{"formula": "α-cristobalite SiO2(101) with a single-silanol density of 4.9 nm⁻²", "case": "band of the Si-O stretch of OH bonded to Si (the lower in wavenumber of 2 such; one mode per cell) at the reacting site after the step Zn-O-H* + Hf(NMe2)4 → Zn-O-Hf(NMe2)3* + HNMe2 (earlier: ZnMe2 binds at O-H and loses Me as CH4, then H2O replaces the grafted group's Me with OH, releasing CH4), 1.6 nm² surface cell", "xc": "r2SCAN+rVV10", "remark": "not checked against measurements; the product may have lower forms", "infrared intensity I⊥ (per cell, field perpendicular to the surface plane) [km/mol]": 58}